{"formula": "rhombohedral Hg2 Mg1 S4 Zn1", "sg": "R3m, #160", "xc": "PBEsol", "electron effective mass [m₀]": 0.08}
{"formula": "tetragonal Be1 Ge1 Te4 Tl2", "sg": "I-42m, #121", "xc": "HSEsol", "electron effective mass [m₀]": 0.52}
{"formula": "tetragonal Cd2 Ge1 P4 Sn1", "sg": "I-4, #82", "xc": "MS0", "electron effective mass [m₀]": 0.09}
{"formula": "KFeCl4", "sg": "P21/c", "xc": "r2SCAN+rVV10", "remark": "doubtful", "electron effective mass [m₀]": 8.49}